With LDA, we obtain for the (010) surface of Cd3HgTe4 in Cm (6.9 Å film) an electron affinity of 3.8 eV.
With PBE+D3(BJ), we obtain for an atomically thin sheet of HfPtS₄ in P2/m (2 ML) (remark: doubtful: the cells may differ in a second way, such as a distortion that only some of them made, so their differences needn't come from the stated change) an electron affinity of 5.1 eV.
In the lab, AlN (P63mc) shows an electron affinity of 1.9 eV. With vdW-DF-C09, we obtain for the (11-20) surface of wurtzite AlN in P63mc (4.7 Å film) an electron affinity of 3.5 eV.
With LDA, we obtain for an atomically thin sheet of BiSbSe₃ in C2/m (layer count 1) an electron affinity of 5.1 eV.
Experiment gives MgO (Fm-3m) an electron affinity of 1 eV. Calculations on the MgO(001) surface (film thickness 12.5 Å) with LDA yield an electron affinity of 1.7 eV.
With PBE0@PBE, we obtain for the (001) surface of GeSiO4 in P21 (14.3 Å film) an electron affinity of 4.6 eV.
With rSCAN, we obtain for the (100) surface of tetragonal ZrOS in P4/nmm (7.2 Å film) an electron affinity of 4.0 eV.
With LDA, we obtain for the α-NaFeO2-type SrHfN₂(112̄0) surface (film thickness 4.9 Å) an electron affinity of 2.7 eV.
With PBE, we obtain for the Si₂CGe(112̄0) surface in P3m1 (film thickness 6.9 Å) an electron affinity of 4.3 eV.
Calculations on the In₂NAs(112̄0) surface in P3m1 (film thickness 3.9 Å) with PBE yield an electron affinity of 3.8 eV.
With PBE, we obtain for chromium substituting for tungsten in a sheet of WSSe (doped with 25% chromium) (remark: doubtful) an electron affinity of 3.7 eV.
With PBE, we obtain for an atomically thin sheet of PbO in Pmn2₁ (layer count 1) an electron affinity of 2.3 eV.
Experimentally, Ta2O5 (phase not stated) has an electron affinity of 3.2 eV. Calculations on the Ta₂O₅(010) surface in Cmmm (film thickness 6.6 Å) with PBE yield an electron affinity of 3.7 eV.
With rev-vdW-DF2, we obtain for an atomically thin sheet of GeC in P6̄m2 (2 ML) (remark: doubtful) an electron affinity of 3.1 eV.
Calculations on the Pb₄S₃Te(100) surface in C2/m (film thickness 21.3 Å) with PBE yield an electron affinity of 4.4 eV.
Calculations on the HCdOCl(112̄0) surface in P6₃mc (film thickness 7.3 Å) with PBEsol yield an electron affinity of 4.2 eV.